{"compound": "SiC", "space_group": "P63mc", "system": "B on C's site at the quadruple Shockley stacking fault (4,4) on (0001), 4H polytype, Zhdanov numbers counted towards the Si face, charge -1", "method": "HSE06 on r²SCAN geometries (VASP)", "remark": "not checked against measurements; uncertain by about 0.01 eV from the potential step across the fault", "energy change on moving the guest from a bulk cubic site on its lower-energy side of the polar fault to the site nearest the fault plane (negative if bound) [eV]": 0.199, "energy change on moving the guest from a bulk cubic site on its lower-energy side of the polar fault to the lowest-energy site near the fault (negative if bound) [eV]": 0.131}